Computed values

Bromine interstitial migration in cubic Co [No. 225] (FM, Br replaces a lattice Co atom along the path, pushing it out) was studied in RPBE (remark: not checked against measurements; the small cell strains the interstitial, raising its energy; the small cell strains the saddle, raising its energy), where its 3D migration energy barrier E_m without zero-point correction equals 0.69 eV and its zero-point-corrected energy barrier to three-dimensional migration equals 0.66 eV. The reaction Al* + en(g) → Al(en)* (en = ethylenediamine) at a top Al atom (originally bonded to 3 F and 3 O) on fluorine-passivated α-Al₂O₃(0001) with 10.2 fluorine atoms per nm² (reconstructed surface, 1.37 nm² cell) was studied in RPBE//r²SCAN+rVV10 (remark: not checked against measurements; a state may be metastable; the surface has many rebuilt forms, and lower ones may exist), where its ΔE of ligand uptake equals -1.95 eV. Within RPBE//r²SCAN+rVV10, the etch step (*Si)SiBr3 + HBr(g) → *SiH + SiBr4(g) (HBr breaking the last Si-Si back bond; once the site has reacted with 2 HBr) on H-covered Si(111) with one adatom bound to each topmost Si (1.15 nm² surface cell) (remark: not checked against measurements; may include the relief of strain in an etched pit) is found to have an energy of the separated products relative to the separated reactants of -2.02 eV, an E(adsorbed products) − E(separated reactants) of -1.81 eV and an energy required to desorb the volatile reaction product of -0.21 eV. The reaction Ni* + 2 F* + H(Me2amd)(g) → Ni vacancy + NiF(Me2amd)(g) + HF(g) (Me2amd = N,N'-dimethylacetamidinate) at a top Ni atom (originally bonded to 5 F) on NiF₂(110) facet (1.20 nm² surface cell) was studied in RPBE//r²SCAN+rVV10 (remark: r2SCAN+rVV10 missed its lab check on which materials etch), where its overall reaction energy, normalised to the number of atoms removed equals 2.42 eV. the gas-phase protolysis NbH3Cp2 + HI → NbH3CpI + CpH was studied in PW6B95-D3(BJ)//ωB97X-D3(BJ) (remark: the same calculation in ωB97M-V missed its lab check on activation energies; one step's saddle wasn't found in DFT), where its H(TS) − ΣH(isolated starting reactants) at 298 K for step 2 of 2 on the singlet path equals 130.2 kJ/mol. Substitutional B on the Si site at the C core of the Lomer edge dislocation in cubic SiC [No. 216] (Burgers vector 1/2⟨110⟩, line along ⟨110⟩, glide plane (001), core structure: 5/7 ring, one defect per 12.3 Å of line) was studied in r2SCAN meta-GGA (remark: the crystal between the cell's cores is strongly sheared), where its distance between B and its closest neighboring atom at the core, charge 0 equals 1.54 Å, its net atomic charge of B at the dislocation core from Löwdin population analysis, charge state 0 equals 0.16 e, its Hirshfeld magnetic moment of B at the dislocation core in charge state 0 equals 0.03 Bohr magnetons, its distance from the dislocation core center to the most stable site, q = 0 equals 2.2 Å and its percentage excess in Voronoi volume, in the pristine core, at its preferred site in charge state 0 equals -6.4 %. Within HSE06 ΔSCF, an O atom (bonded to 2 Si at 1.60 to 1.62 Å with an angle of 163°; 3.5 Å from the defect's centre; 2.6 Å into the amorphous SiO2 from the Si0.75Ge0.25/SiO2 interface at the channel's lower face) at a Si dangling bond (backed by two Ge and one Si) with P in place of the Si (charge 0; 0.5 Å into the Si0.75Ge0.25 from the Si0.75Ge0.25/SiO2 interface at the channel's lower face) in a stack of HfO₂/SiO₂/strained-Si₀.₇₅Ge₀.₂₅(001) stack (Si in-plane lattice parameter) (remark: atoms' shifts narrowly missed their lab check; one small model of the interface; the alloy is an ordered stand-in) is found to have an O 1s core-electron binding energy (CEBE) minus its mean inside the amorphous SiO₂ on the channel's top face without the defect of 0.00 eV. gaseous SiCl2(OMe2) (name: dichloro(dimethyl ether)silicon) was studied in G0W0@ωB97X-D3(BJ)//ωB97X-D3(BJ), where its negative of the energy of occupied level 13 relative to vacuum, counted from the highest, degenerate levels grouped equals 17.8 eV and its negative of the energy of occupied level 14 relative to vacuum, counted from the highest, degenerate levels grouped equals 18.6 eV. Within transition-state theory with Eckart tunneling on PBE0-D3(BJ)//ωB97X-D3(BJ), the gas-phase protolysis Ir(EtCp)(CO)2 + HCOOH → Ir(HCOO)(CO)2 + EtCpH (EtCpH: 1-ethylcyclopentadiene) (remark: the same calculation in ωB97M-V missed its lab check on rates; part of the path wasn't followed, so the barrier may be higher) is found to have a log₁₀ of the second-order rate constant (cm³ molecule⁻¹ s⁻¹) in the infinite-pressure limit at 100 °C of -26.9, a log₁₀ of the second-order rate constant (cm³ molecule⁻¹ s⁻¹) in the infinite-pressure limit at 200 °C of -24.4, a log₁₀ of the second-order rate constant (cm³ molecule⁻¹ s⁻¹) in the infinite-pressure limit at 300 °C of -22.8 and a log₁₀ of the second-order rate constant (cm³ molecule⁻¹ s⁻¹) in the infinite-pressure limit at 400 °C of -21.6. gaseous Ge(NH2)4 (name: tetraaminogermane) was studied in binary-encounter-Bethe (BEB) theory on G0W0 levels//ωB97X-D3(BJ) (remark: not checked against measurements), where its Maxwellian-averaged ionization rate coefficient at an electron temperature of 2 eV equals 4.5e-16 m³/s, its Maxwellian-averaged ionization rate coefficient at an electron temperature of 3 eV equals 3.4e-15 m³/s, its Maxwellian-averaged ionization rate coefficient at an electron temperature of 5 eV equals 2.1e-14 m³/s and its Maxwellian-averaged ionization rate coefficient at an electron temperature of 10 eV equals 1e-13 m³/s. Within r²SCAN-D4//ωB97X-D3(BJ), the gas-phase protolysis AlCl3 + HBr → AlBrCl2 + HCl is found to have an enthalpy change of the reaction at 298 K of 2.4 kJ/mol. Ga-site-doped GaSb (F-43m) with 5.5×10²⁰ Y atoms per cm³ (3.12% of that sublattice) (neutral dopants in periodic images, cell of undoped host at r2SCAN+rVV10, 3m, no SOC) was studied in TASK on r²SCAN geometries (remark: not checked against measurements; another form is close in energy, and other methods may prefer it), where its mean height above the valence-band top of the Y d level resonant with the conduction band equals 1.41 eV, its Y d-band minimum in the conduction band (relative to E_V) equals 1.13 eV, its E_top − E_VBM for the Y d level in the conduction band equals 1.52 eV, its occupied fraction of the conduction-band yttrium d level equals 0.0 % and its Y-projected weight of the Y d resonance in the conduction band equals 31 %. An interstitial copper atom neighboring germanium on the silicon site in low quartz (SiO₂) (charge +2, spin 1/2, about C1 symmetry, nucleus: Ge with 4 O at 1.68 to 1.81 Å, part of the defect, 2.84 Å from the atom with the most spin) was studied in HSE06 hybrid DFT (remark: the isotropic part lacks core polarization), where its principal HFCC A(⁷³Ge), smallest in magnitude equals 1.81 MHz, its germanium-73 hyperfine tensor eigenvalue with the middle absolute value equals 1.87 MHz and its germanium-73 hyperfine interaction along the principal axis of strongest coupling equals 2.05 MHz. the gas-phase reaction Sn(CH₃)₃F + HF → Sn(CH₃)₂F₂ + CH₄ was studied in transition-state theory with Eckart tunneling on PBE0-D3(BJ)//ωB97X-D3(BJ) (remark: the same calculation in ωB97M-V missed its lab check on rates), where its log₁₀ of the second-order rate constant (cm³ molecule⁻¹ s⁻¹) in the infinite-pressure limit at 100 °C equals -22.4, its log₁₀ of the second-order rate constant (cm³ molecule⁻¹ s⁻¹) in the infinite-pressure limit at 200 °C equals -20.5, its log₁₀ of the second-order rate constant (cm³ molecule⁻¹ s⁻¹) in the infinite-pressure limit at 300 °C equals -19.2 and its log₁₀ of the second-order rate constant (cm³ molecule⁻¹ s⁻¹) in the infinite-pressure limit at 400 °C equals -18.2. An O atom (of a hydroxyl; neighbours Zn at 2.08 Å (which has 5 O), In at 2.23 Å (6 O), In at 2.28 Å (7 O); H at 0.973 Å; 0.97 Å from the defect) at interstitial H (charge +1; as a hydroxyl; nearest metals Zn at 2.5 Å, In at 2.7 Å, Zn at 2.7 Å, In at 2.8 Å and Ga at 3.1 Å) in amorphous In-Ga-Zn oxide (In:Ga:Zn = 2:3:1) was studied in r²SCAN ΔSCF (remark: a learned potential made the glass; includes a lasting rearrangement of the glass; without the cell's charged background, about 0.2 eV higher per unit of positive charge), where its O 1s XPS binding energy shift vs. the mean over O atoms in the defect-free film equals 1.00 eV. interstitial-type Ga defect near the boundary of non-crystalline HfO₂ on non-crystalline In₃GaZn₂O₈ (7.0 Å into the amorphous In3GaZn2O8 from interface 2, bonded to 4 O at charge +3, Fermi level at the VBM of amorphous In3GaZn2O8, against α-Ga) was studied in r2SCAN meta-GGA (remark: one site in one model; not checked against measurements), where its ΔH_f (q = +3) equals -4.87 eV. Within HSE06 ΔSCF on r²SCAN+rVV10 geometries, a C atom (bonded to 3 H and C) of intact adsorbed EtOH on chlorinated rutile TiO2(110), with 2.6 terminal Cl and 2.6 bridging Cl per nm² (θ = 0.87 nm⁻²) (remark: its lab check passed, but had no case like this) is found to have a C 1s BE (vs. E_vac of the adsorbate-free surface, one-point calibration to experiment) of 290.86 eV. Within r2SCAN meta-GGA, Ru substituting for Co at the coincidence interface of B20 CoSi(001) with Ti-terminated TiN(111) (one solute atom per 1.15 nm², matched at 6:15 surface cells, rotated by 0°, TiN strained by 1.5% and -2.4%) (remark: not checked against measurements; an idealized interface, with no sites tried inside the TiN; r2SCAN probably overstates its magnetism; the host has moments that may be an artifact; the interface was relaxed in a higher electronic state; the conductor would break within itself first) is found to have a fracture-surface segregation energy of a substitutional solute relative to bulk CoSi, solute on the CoSi side (negative if bound) of -0.48 eV. A C atom (bonded to 3 H and N; C-N 1.45 Å; one of 2 alike) of intact adsorbed Hf(NEtMe)4 on HfO₂(1̄11) (monoclinic, fluorinated, F coverage 18.3 nm⁻²) (θ = 0.76 nm⁻²) was studied in r²SCAN ΔSCF on r²SCAN+rVV10 geometries (remark: its lab check passed, but had no case like this; the surface is metastable, as it has a lower form; a bond of the surface opens), where its C 1s BE (vs. E_vac of the adsorbate-free surface, one-point calibration to experiment) equals 291.94 eV. the aqueous cleavage of the Sn-N bond of Sn(OH)3-NHSn(OH)3 (a cluster model of the oxidised surface of a nitride of Sn) by HF with H3O⁺ (3 further explicit waters, etchant at 1 mol/L, its parts already together, a path on which the metal first binds the new group) was studied in ωB97M-V/SMD//B3LYP-D4 (remark: this method missed its lab check; the change with temperature is unreliable; the metal has fewer neighbors than in many solids, so may react far more easily than its film; the metal may hold too few waters; ωB97M-V's barriers on metals are below measured ones; forms with a further bridge, which can be much lower, were left out), where its log10 of the Eyring rate constant per bond (s⁻¹) at 80 °C and 1 M preassociated etchant equals 0.9. Within r²SCAN+rVV10, the etch reaction PdCl2(s) + CF3COOH(g) → PdCl(CF3COO)(g) + HCl(g) of bulk PdCl2 [Pnnm] is found to have an overall reaction energy, normalised to the number of atoms removed of 3.12 eV. Within r2SCAN meta-GGA, a Ga atom (bonded to 4 O; 3.67 Å from the defect) at an O vacancy (charge +2; the missing O was bonded to 1 Ga and 3 Zn; nearest metals Zn at 2.2 Å, Ga at 2.3 Å, Zn at 2.5 Å, Zn at 2.6 Å and Ga at 3.1 Å) in a-InGaZnO (In:Ga:Zn = 1:3:6) (remark: not checked against measurements; a learned potential made the glass; includes a lasting rearrangement of the glass; without the cell's charged background, about 0.2 eV higher per unit of positive charge; with the core hole its sign may differ) is found to have a Ga 1s binding energy shift in the initial-state approximation, relative to the Ga mean in the pristine film of -0.07 eV and a Ga 1s BE shift (initial state only, same atom, defective minus pristine) of -0.12 eV. Vanadium on the silicon site in sinoite (Si₂N₂O) (spin magnetic moments of 1 and 2 μB in charge states 0 and -1, respectively) was studied in r2SCAN meta-GGA (remark: such values missed their lab check), where its emission FWHM at 0 K for electron capture in charge state 0 equals 0.59 eV and its emission FWHM at 0 K for hole capture in charge state -1 equals 0.59 eV. the reaction Al(CH3CH(CH2)CH3)(acac)* → Al(acac)* + CH3CH(CH2)CH3* on Al-terminated NiAl(100) (acac: acetylacetonate) was studied in rev-vdW-DF2, where its Al-C bond length in the transition state (breaking bond) equals 2.87 Å, its magnitude of the imaginary vibrational wavenumber at the saddle point, slab kept rigid equals 65 1/cm, its net Bader charge on the adsorbate in the activated complex equals -2.26 e and its zero-point energy correction to the forward activation energy equals -0.02 eV.